DFT results

We ran r²SCAN+U on Mg3V2O8 in Cmce and found that its net magnetization is 0.0 μB per atom.